Calculated properties

## zinc monoxide (ZnO), Na_Zn–Na_Zn complex, charge -1, spin 1/2, about Cs symmetry, nucleus: Na with 4 O at 2.14 to 2.27 Å, part of the defect, 2.27 Å from the atom with the most spin
r2SCAN on HSE06 geometries results
²³Na NQCC: 3.31 MHz
site spin magnetisation (Voronoi-cell integration): 0.000 electrons